Simulation summary

SG4 predicts that a substitutional yttrium impurity at the palladium site in pyrite-type palladium pernitride (#205) (site fraction 1/8) (remark: doubtful) has a substitution energy of -3.0 eV.

DFT-r2SCAN predicts that a substitutional yttrium impurity at the tantalum site in 1T-tantalum disulfide (site fraction 1/9) (remark: doubtful: it includes the strain energy of another functional's geometry) has a substitution energy of -1.7 eV.

DFT-r2SCAN gives a substitutional copper impurity at the titanium site in A15 Ti3Au (site fraction 1/24) a substitution energy of 1.1 eV.

rVV10 gives a substitutional cobalt impurity at the nickel site in NbNiTe5 (#11) (site fraction 1/4) a substitution energy of 0.3 eV.

DFT-HSE06 predicts that Au substituting for Hg (10-fold site) in Ba3Hg10In (C2/m) (1 in 20) has a substitution energy of -0.1 eV.

r²SCAN+SOC gives a substitutional calcium impurity at the barium site (next to 3 O) in Ba6IrO2 (#12) (site fraction 1/18) (remark: doubtful: it includes the strain energy of another functional's geometry) a substitution energy of 0.0 eV.

DFT-HSE06 predicts that a substitutional oxygen impurity at the nitrogen site in HfZr2N (#166) (site fraction 1/7) (remark: doubtful: it includes the strain energy of another functional's geometry) has a substitution energy of -1.6 eV.

SG4 predicts that a substitutional scandium impurity at the strontium site in SrLaCu2As2 (#164) (site fraction 1/4) (remark: doubtful: it includes the strain energy of another functional's geometry) has a substitution energy of 0.8 eV.

DFT-HSE06 predicts that Mn substituting for Ni (site 1 of 2) in HfMoNi6 (P-6m2) (1 in 18) has a substitution energy of 2.5 eV.

r²SCAN+D3(BJ) gives a substitutional antimony impurity at the silicon site in Cu2HgSiS3Te (#8) (site fraction 1/4) (remark: doubtful: it includes the strain energy of another functional's geometry) a substitution energy of 1.9 eV.

SevenNet-l3i5 (machine-learned potential) predicts that a substitutional indium impurity at the gallium site in GaAl2P2Sb (#119) (site fraction 1/5) has a substitution energy of 0.2 eV.

r²SCAN+rVV10 predicts that Na substituting for Pb (site 3 of 5) in Pb5SnS2Te4 (Pm) (1 in 10) has a substitution energy of -0.7 eV.

SevenNet-0 (machine-learned potential) predicts that a substitutional nitrogen impurity at the carbon site (next to 2 Ta and 4 Ti) in Ti2TaNbC4 (#47) (site fraction 1/16) has a substitution energy of -1.5 eV.

DFT-HSE06 gives a substitutional cobalt impurity at the iridium site in Ca3Ir4Si4 (#121) (site fraction 1/12) a substitution energy of 1.7 eV.

DFT-PBEsol gives a substitutional palladium impurity at the platinum site in NbMo5Pt2 (#115) (site fraction 1/8) a substitution energy of 0.8 eV.

DFT-r2SCAN gives Na substituting for Ca in Ca4Bi6O13 (Pm) (1 in 8) a substitution energy of 4.5 eV.